{"compound": "a-C74H26 (2.023 g/cm3)", "method": "r²SCAN+rVV10", "remark": "a learned potential made the glass; this method failed its lab check; its conductivities tend to be low", "vibrational thermal conductivity at 100 K in the Allen–Feldman model [W/mK]": 0.379, "vibrational thermal conductivity at 150 K in the Allen–Feldman model [W/mK]": 0.643, "vibrational thermal conductivity at 200 K in the Allen–Feldman model [W/mK]": 0.891, "vibrational thermal conductivity at 250 K in the Allen–Feldman model [W/mK]": 1.11, "vibrational thermal conductivity at 400 K in the Allen–Feldman model [W/mK]": 1.58, "vibrational thermal conductivity at 500 K in the Allen–Feldman model [W/mK]": 1.77}
{"compound": "amorphous Hf82Zr10La8 oxynitride with 42% N", "method": "r²SCAN+rVV10", "remark": "a learned potential made the glass", "ρ [g/cm3]": 9.21}
{"compound": "amorphous 62Al2O3-38Y2O3 (mol%)", "method": "r²SCAN+rVV10", "remark": "a learned potential made the glass; this method failed its lab check; its conductivities tend to be low", "vibrational thermal conductivity at 600 K in the Allen–Feldman model [W/mK]": 1.23}
{"compound": "amorphous 57.1HfO2–20Y2O3–19.3Ta2O5–3.6La2O3 (mol%)", "method": "r²SCAN+rVV10", "remark": "a learned potential made the glass", "harmonic cV at 500 K [kJ/(kg K)]": 0.361, "harmonic cV at 600 K [kJ/(kg K)]": 0.373}
{"compound": "amorphous 35.1In2O3-64.9SnO2 (mol%)", "method": "r²SCAN+rVV10", "remark": "a learned potential made the glass", "Cahill-Pohl minimum thermal conductivity at 300 K [W/mK]": 0.92, "high-temperature limit of the Cahill-Pohl minimum thermal conductivity [W/mK]": 1.0, "longitudinal sound velocity vl [km/s]": 5.08, "shear sound velocity [km/s]": 2.56}
{"compound": "amorphous 74.2SiO2–20.8Al2O3–5Li2O (mol%)", "method": "r²SCAN+rVV10", "remark": "a learned potential made the glass; the cells have voids", "average Z*(Al) [e]": 2.69, "average Z*(Li) [e]": 1.09, "average Z*(O) [e]": -1.66, "average Z*(Si) [e]": 3.17}
{"compound": "amorphous Fe85B10C5", "method": "DFT-r2SCAN", "remark": "a learned potential made the glass; some cells are partly ordered; this method failed its lab check", "κL(300 K) [W/mK]": 0.94}
{"compound": "amorphous 65.3In2O3-34.7ZnO (mol%)", "method": "r²SCAN+rVV10", "remark": "a learned potential made the glass; this method failed its lab check; its conductivities tend to be low", "AF thermal conductivity at 300 K [W/mK]": 0.829, "thermal diffusivity at 300 K [mm²/s]": 0.324}